First-principles data

1. TaW3N4 (Amm2): PET-OMAD-S (machine-learned potential) lowest zone-center optical phonon frequency (negative if imaginary) 117.9 cm^-1
2. Nb1 Pt1 (#123): LDA incompressibility 271 GPa
3. Si2N2O (Cmc21), -4.5% biaxial strain in the (010) plane: r²SCAN calculated lowest direct bandgap 6.376 eV
4. BaSrZnTeO6 (F-43m): SevenNet-0 (machine-learned potential) lowest zone-center optical phonon frequency (negative if imaginary) -72.23 cm^-1
5. Mg1 N2 Ti1 (#141), constrained to the MgTaN2 lattice: r²SCAN lowest zone-center optical phonon frequency (negative if imaginary) -224.0 cm^-1
6. ordered Na0.5Rb0.5TaS2 (#164): PET-MAD-S 1.6 (machine-learned potential) volume per atom 19.4 Å³ per atom
7. I6 K2 Li1 Sc1 (#87): BEEF-vdW enthalpy of formation -1.52 eV per atom
8. ordered Ga0.4Al0.6As (#8), -0.8% strain applied along the [100] axis: HSE06 volume per atom 22.8 Å³ per atom
9. Ag1 Sr2 Zn1 (#38): WC D(E) averaged from about 0.2 eV below to about 0.2 eV above EF 0.660 states/eV per atom, mean Fermi speed 4.341 10⁵ m/s
10. ordered Sc0.5Al0.5N (#166): HSE06 calculated Eg 1.56 eV
11. AuLiCuPSe4 (I-4): r²SCAN (remark: doubtful: the cell and its end members may not have kept one structure) mixing enthalpy with respect to I-42m AuCu2PSe4 and I-42m AuLi2PSe4 -0.384 meV per atom
12. Al1 Cu1 Hg2 Se4 (#82): r²SCAN (remark: without LO-TO splitting) ω_max(Γ) 351 cm^-1
13. Cu1 Sn1 (#166): PET-OMat-S (machine-learned potential) enthalpy of formation 0.13 eV per atom
14. Al3 As5 B1 Ga1 (#160), under biaxial strain of +0.75% in the (0001) plane: LDA calculated lowest direct bandgap 0.212 eV
15. As1 B2 In2 P3 (#160): r²SCAN (remark: without LO-TO splitting) ω_max(Γ) 733 cm^-1
16. Bi1 F5 N2 (#71), constrained to the SbN2F5 lattice: r²SCAN+D3(BJ) (remark: without LO-TO splitting) ω_max(Γ) 2420 cm^-1
17. Sn1 Ti1 V2 (#40): PBEsol D(E) averaged from about 0.2 eV below to about 0.2 eV above EF 1.708 states/eV per atom
18. Ag1 Ti1 Zn1 (#187): HSE06 enthalpy of formation 0.01 eV per atom
19. NiO2F2 (P-1), on the lattice of PdO2F2: HSE06 calculated Eg 2.17 eV
20. Ba2 O1 P2 Sr2 (#139), under biaxial strain of -1% in the (001) plane: HSE06 unit-cell parameter a 4.815 Å, c-axis lattice parameter 16.86 Å, crystal density 4.484 g/cm^3, average nearest-neighbor distance 2.801 Å, minimum first-shell coordination distance d_min of Sr 2.408 Å, longest center-to-vertex distance in the Sr coordination polyhedron 2.408 Å
21. H6 Na2 Pd1 (#225): r²SCAN unit-cell parameter a 7.268 Å, crystal density 2.741 g/cm^3, average nearest-neighbor distance 1.835 Å, minimum first-shell coordination distance d_min of H 1.623 Å, longest center-to-vertex distance in the H coordination polyhedron 1.623 Å
22. ordered Sn0.6Si0.4 (#160): PET-OMAD-S (machine-learned potential) enthalpy of formation 0.12 eV per atom
23. K1 Na1 P1 Rb1 (#186): rVV10 volume per atom 32.3 Å³ per atom
24. Al1 Cd1 N3 Si1 (#4), +3% equibiaxial strain in (100), other strain components zero: HSEsol calculated Eg 3.06 eV
25. RuGe (Pm-3m): LAK volume per atom 14.2 Å³ per atom
26. Al2 Nb1 Ti1 (#31): HSE06 D(E) averaged from about 0.4 eV below to about 0.4 eV above EF 0.465 states/eV per atom, isotropic shear modulus μ (Hill approximation) 83.98 GPa, Hill Young's modulus EH 210.4 GPa, maximum zone-centre phonon frequency ω_max of the modelled cell 375.1 cm^-1, mixing enthalpy with respect to Pnma TiAl and Pnma NbAl -11.82 meV per atom, Poisson's ratio νH in the Hill approximation 0.253
27. Pd4CuSi3 (P4/mmm): r²SCAN+SOC D(E) averaged from about 0.2 eV below to about 0.2 eV above EF 0.336 states/eV per atom
28. N4 Sc2 Zr3 (#164): PBEsol enthalpy of formation -1.81 eV per atom
29. Au3 Cu1 I4 (#215): r²SCAN crystal density 7.535 g/cm^3, average nearest-neighbor distance 2.682 Å, unit-cell parameter a 6.350 Å, avg. distance from Cu to its 4 NNs 2.613 Å, avg. distance from Au to its 4 NNs 2.798 Å
30. cubic perovskite BaMoO3 (#221), under biaxial strain of +3.6% in the (001) plane: HSE06 calculated Eg 0.00 eV
31. zinc-blende cadmium(II) selenide (#216), +1.5% strain applied along the [110] axis: SevenNet-l3i5 (machine-learned potential) E_strain 0.810 meV per atom, σ_uniaxial (tensile > 0) 0.581 GPa
32. As1 In3 S2 (#12): PBEsol unit-cell parameter a 6.832 Å, lattice parameter b 11.92 Å, c-axis lattice parameter 3.956 Å, crystal density 6.106 g/cm^3, average nearest-neighbor distance 2.752 Å, avg. distance from S to its 6 NNs 2.803 Å